Calculated properties

| crystal | symmetry | case | method | remark | result |
|---|---|---|---|---|---|
| Si(100)-(2×1):Br with one Br per dimer Si atom | - | one impact of a neutral 25 eV F atom, incident at 0° to the surface normal, trajectory 0.93 Å from Br (height 2.1 Å above the top) and 0.70 Å from a top-level Si, 0 K slab, snapshot at peak projectile force | PBEsol on r2SCAN geometries | not checked against measurements; one trajectory, not a mean | potential energy (relative to the slab at rest and the projectile far away) 12.36 eV |
| ScAl | Pm-3m | vacancy-mediated migration of Ru, starting from Ru_Sc + V_Sc, lowest-energy pair with Ru moved to the Al site | r2SCAN | not checked against measurements; the whole cell distorts, so it may depend on the cell's size; an upper bound; activation energies built on it missed their lab check | migration barrier (in all three dimensions) 1.57 eV; top of the highest hop in which the guest moves (above the lowest guest-vacancy pair) 1.39 eV |